Computed values

[PBEsol] CoCu [P6̄m2, hexagonal], at 2 GPa: magnetic moment = 0.8 μ_B/atom
[PBEsol] rhombohedral vanadium trioxide, +1% biaxial strain in the (11-20) plane, other dimensions held (remark: doubtful): strain energy per atom = 3.144 meV per atom, ⟨σ_∥⟩ (tension positive) = 5.760 GPa